Crystal & Space group & System & Functional & Remark & ⁵³Cr isotropic hyperfine parameter a [MHz] & Chromium-53 anisotropic hyperfine coupling T (A∥ = a$_{iso}$ + 2T) [MHz] \\
\hline
diamond cubic Si & Fd-3m & Zn on Si's site next to interstitial Cr, charge -1, spin 5/2, about C3v symmetry, nucleus: Cr with 1 Zn at 2.48 Å and 9 Si at 2.51 to 2.78 Å, part of the defect and with the most spin & PBEsol on HSE06 geometries & transition-metal guests' couplings missed their lab check; the orbital term is left out, and may be large & 10.7 & 0.74 \\
aluminium nitride & - & Cr replacing Al, charge -1, spin 2, about C3v symmetry, nucleus: Cr with 4 N at 2.03 to 2.07 Å, part of the defect and with the most spin & DD-PBE0 on HSE06 geometries & transition-metal guests' couplings missed their lab check; the orbital term is left out, and may be large & 22.0 & 6.54 \\
anatase titania & No. 141 & Cr replacing Ti, charge 0, spin 1, about C2v symmetry, nucleus: Cr with 6 O at 1.77 to 2.06 Å, part of the defect and with the most spin & DD-PBE0 on HSE06 geometries & transition-metal guests' couplings missed their lab check; the orbital term is left out, and may be large & 29.2 & -13.0 \\